{"compound": "(100)-oriented tetragonal SrCu2Si2 surface", "space_group": "I4/mmm, No. 139", "system": "8.3 Å film", "method": "r²SCAN", "surface formation energy [J m-2]": 1.17}
{"compound": "Sc2GeS", "space_group": "R-3m", "system": "Cl substituting for S, 1 in 7", "method": "r²SCAN", "lattice constant a [Å]": 3.804, "length of lattice vector c [Å]": 18.83, "mean distance between the dopant and its 6 nearest neighbours [Å]": 2.821, "change in cell volume per atom [%]": 0.910}
{"compound": "(11-20)-oriented hexagonal CaAlAsO surface", "space_group": "P63mc, No. 186", "system": "3.9 Å film", "method": "HSE", "surface formation energy [J m-2]": 0.73}
{"compound": "triclinic Co2NiPt7Cu6", "space_group": "P1, No. 1", "method": "EAM (force field)", "bulk elastic modulus [GPa]": 178}
{"compound": "(010)-oriented monoclinic HgZn3Te4 surface", "space_group": "Cm, No. 8", "system": "8.7 Å film", "method": "PBEsol+D3(BJ)", "ionization potential [eV]": 5.21}
{"compound": "(11-20)-oriented trigonal W2MoSiC4 surface", "space_group": "P3m1, No. 156", "system": "6.2 Å film", "method": "HISS+SOC", "remark": "doubtful: this k-mesh is coarse for a metal", "WF [eV]": 4.77}
{"compound": "tetragonal Y5PdIn4", "space_group": "P4/mmm, No. 123", "method": "LDA", "remark": "doubtful: it includes the strain energy of another functional's geometry", "E_f [eV per atom]": -0.63}
{"compound": "tetragonal Mg6VZnO8", "space_group": "P4/mmm, No. 123", "system": "neutral O vacancy (next to 5 Mg and 1 Zn), 32-atom cell", "method": "r²SCAN", "total spin magnetic moment of the cell [μ_B]": 6, "maximum local spin moment [μ_B]": 2.358}